DFT results

[PBEsol] tetragonal Ga₄MnZnSe₈ (space group No. 81), temperature: 300: relative contribution of four-phonon processes to the scattering of heat-carrying modes at 300 K, from the Boltzmann transport equation with the PBEsol functional = 10.0 %, phonon mean free path at 50% cumulative lattice thermal conductivity at 300 K (BTE, PBEsol) = 83.3 nm
[PBEsol] orthorhombic PdCuS₂ (space group No. 53), temperature: 300: relative contribution of four-phonon processes to the scattering of heat-carrying modes at 300 K, from the Boltzmann transport equation with the PBEsol functional = 14.4 %, phonon mean free path at 50% cumulative lattice thermal conductivity at 300 K (BTE, PBEsol) = 49.0 nm